DFT results

Cu4Sr2GeAs3 in P-4m2, neutral vacancy on the As sublattice (V_As) (5-fold site), 30-atom cell, from the pure elements by r²SCAN+SOC (remark: doubtful: it includes the strain energy of another functional's geometry) → defect formation energy 3.04 eV
Ga3Ni4Hf in P4/mmm by DFT-PBEsol → volume 12.7 Å³/atom
Ga2Zn4Y(110) in Cmmm, 7.7 Å film by DFT-PBEsol → work function 4.37 eV
NiSrGe2 in R-3m, neutral Ge-on-Ni antisite (Ge_Ni), 32-atom cell, from the pure elements by DFT-r2SCAN → defect formation energy 1.44 eV
GaCoZr4(110) in P4/mcc, 9.2 Å film by r²SCAN+rVV10 → density of states within about 0.2 eV of the Fermi level 1.065 states/eV per atom
Sc4La2Ge3O2(101) in I4/mmm, 4.2 Å film by DFT-r2SCAN → work function 2.59 eV
Mg3Hg2Se5 in I-4m2, (100) surface, 4.3 Å film by BLYP+D3(BJ) (remark: doubtful: it includes the strain energy of another functional's geometry) → surface energy 0.60 J/m2
Cd2MgSTe2(010) in Imm2, 19.9 Å film by r²SCAN+D4+SOC → electron affinity 3.96 eV
PdPb2 in I4/mcm, (100) surface, 6.9 Å film by DFT-HSE06 → calculated band gap 0.00 eV; vs measured: bulk PdPb2 (C16, I4/mcm): band gap 0 eV (a metal, no gap)
ZrAgYS4 in Imma, Se dopant on a S site (Se_S) (next to 1 Ag, 2 Y and 1 Zr), 1 in 16 by DFT-PBEsol → substitution energy 0.47 eV
Zr3Al2Zn3N8 in Cm, neutral Al-on-Zr antisite (Al_Zr) (site 1 of 2), 32-atom cell, from the pure elements by r²SCAN+rVV10 → defect formation energy 1.97 eV
La2AuZnSi2 in P-6m2 by DFT-PBEsol → energy of formation -0.75 eV/atom
In3S4 in P-1, Se dopant on a S site (Se_S) (5-fold site), 1 in 20 by BEEF-vdW (remark: doubtful: the cells may differ in a second way, such as a distortion that only some of them made, so their differences needn't come from the stated change) → substitution energy 0.14 eV
CuSiF6 in P-1, neutral vacancy on the F sublattice (V_F) (site 1 of 3), 32-atom cell, from the pure elements by SevenNet-l3i5 (machine-learned potential) → defect formation energy 2.88 eV
TaZr3Se8 in R-3m by r²SCAN+rVV10 → density of states within about 0.4 eV of the Fermi level 0.306 states/eV per atom
delta-SnAu, Pd dopant on an Au site (Pd_Au), 1 in 16 by SG4 → density of states within about 0.4 eV of the Fermi level 0.344 states/eV per atom
Au4AgDy in I-4m2 by DFT-HSE06 → net moment 0.74 μB/atom
Sr3Fe2SnO9 in P-3, neutral Sr vacancy (site 1 of 2), 45-atom cell by DFT-PBEsol → density of states within about 0.4 eV of the Fermi level 0.271 states/eV per atom, spin polarisation near the Fermi level -13.78 %, net spin moment of the cell 20.75 μB, largest spin moment on one atom 2.663 μB
Ga2Ag3(10-11) in R-3, 12.0 Å film by DFT-r2SCAN → mean distance to the nearest neighbour 2.665 Å, distance between the film's outermost nuclei 10.47 Å, shortest distance between two atoms 2.593 Å
ordered PtSe1.5Te0.5 in Pm by r²SCAN+D3(BJ) → density of states within about 0.4 eV of the Fermi level 0.276 states/eV per atom
Cr2FeS4(001) in C2/m, 15.3 Å film by DFT-PBEsol (remark: doubtful) → density of states within about 0.2 eV of the Fermi level 0.645 states/eV per atom, spin polarisation near the Fermi level 8.98 %, largest spin moment on one atom 2.529 μB
GaYI4 in C2/m by DFT-HSE06 (remark: doubtful: it includes the strain energy of another functional's geometry) → energy of formation -1.27 eV/atom
LaRhPdSbAs, (100) film, about 9 Å thick (on the ordered crystal's own axes), with Ni for the outermost Rh by DFT-PBEsol → density of states within about 0.2 eV of the Fermi level 0.565 states/eV per atom
Al2Ga3InAs6(100) in C2, 12.1 Å film by HISS+SOC → ionization energy 5.73 eV